Simulation summary

| crystal | symmetry | case | method | PBEsol frequency of the lowest zone-center optical mode (imaginary shown as negative) [cm⁻¹] | PBEsol maximum zone-center phonon frequency without the nonanalytic term [cm⁻¹] | PBEsol-calculated frequency of the lowest-lying cell-doubling phonon (negative for an unstable mode) [cm⁻¹] | PBEsol frequency of the most unstable phonon mode (negative, or 0 if no mode is unstable) [cm⁻¹] | highest phonon frequency calculated with PBEsol [cm⁻¹] | centroid of the PBEsol phonon density of states [cm⁻¹] |
|---|---|---|---|---|---|---|---|---|---|
| cubic Cs2PdI6 | No. 225 | element: Cs | PBEsol, harmonic | 28 | 201 | 19 | 0 | 201 | 74 |
| trigonal CsCu3S2 | No. 164 | element: Cu | PBEsol, harmonic | 58 | 438 | 28 | 0 | 443 | 167 |